The etch step (*Ge)(*GeH)2Ge(NH2) + HF(g) → (*Ge)(*GeH)GeF(NH2) + *GeH2 (HF breaking the Ge-Ge chain bond) on (110) surface of germanium with every outermost atom terminated by a single hydrogen atom (simulation box with 1.36 nm² in-plane area) was studied in r2SCAN+rVV10 (remark: not checked against measurements), where its adsorption energy E_ads before reaction (negative = exothermic) equals -0.63 eV, its relative energy of the product (separated reactants = 0) equals 0.70 eV and its reaction energy at the most favourable site found (product relative to separated reactants) equals 0.51 eV.